First-principles data

AgIn in P2<sub>1</sub>/m, (1 0 0) surface, 9.7 Å thick layer | HISS | computed band gap 0.00 eV
Ru<sub>2</sub>NiCu in P4/mmm, (1 1 0) surface, 3.6 Å thick layer | HSE06 hybrid DFT | computed band gap 0.00 eV